Simulation summary

compound & space group & method & net magnetic moment [μB/atom] \\
\hline
monoclinic FeNiP & P2_1/m & DFT-r2SCAN & 0.0 \\